According to HISS, the Sn<sub>8</sub>AgAu<sub>6</sub> (0001) surface (space group R-3) (12.5 Å film) (remark: doubtful: it includes the strain energy of another functional's geometry) has a surface energy of 0.32 J/m². According to r2SCAN+D4, a sheet of LaI<sub>3</sub> (lanthanum iodide) (space group Cmcm) (3 layers) has an ionization potential of 6.23 eV. According to r²SCAN, the PtIr (100) surface (space group P4/nmm) (6.8 Å film) has a density of states within about 0.2 eV of the Fermi level of 1.403 states/eV per atom. According to r²SCAN, a neutral Cu vacancy in PtCu3 (space group Pm-3m) (32-atom cell) has a density of states within about 0.4 eV of the Fermi level of 0.473 states/eV per atom. At the GGA-PBEsol level, AlZn<sub>2</sub>La<sub>3</sub> (space group P4/mmm) shows a computed band gap of 0.00 eV. According to GGA-PBEsol, ordered Sr<sub>2</sub>Ta<sub>0.5</sub>Nb<sub>1.5</sub>O<sub>7</sub> (space group Amm2) (remark: doubtful: the cell and its end members may not have kept one structure) has an energy of mixing from Sr2Ta2O7 and Sr2Nb2O7 in the Cmcm structure of -0.649 meV/atom. At the r2SCAN+rVV10 level, CoCs<sub>3</sub>Cl<sub>5</sub> (space group I4/mcm) shows a computed widest gap near the Fermi level of 2.164 eV and a computed gap between filled and empty levels of 2.164 eV. At the GGA-PBEsol level, a neutral Al interstitial in Y2ScNiCu2Al3 (space group Amm2) (36-atom cell) shows a density of states within about 0.4 eV of the Fermi level of 0.621 states/eV per atom. According to MS-PBEl, the Sn<sub>4</sub>Rh (110) surface (space group Ccce) (5.5 Å film) has a work function of 4.33 eV. At the HSE03 level, the Zn<sub>2</sub>CuTi<sub>3</sub> (110) surface (space group P4/mmm) (3.9 Å film) shows a work function of 3.76 eV. According to SOGGA, a neutral Y interstitial in Y4AlS3 (space group Cmmm) (32-atom cell, from the pure elements) (remark: doubtful: it includes the strain energy of another functional's geometry) has a defect formation energy of 3.22 eV. At the rev-vdW-DF2 level, a neutral Hf vacancy defect (Vac<sub>Hf</sub>) (site 2 of 4) in ordered Hf<sub>0.8</sub>Zr<sub>0.2</sub>Se<sub>1.6</sub>Te<sub>0.4</sub> (space group P3m1) (45-atom cell, from the pure elements) (remark: doubtful: it includes the strain energy of another functional's geometry) shows a defect formation energy of 4.85 eV.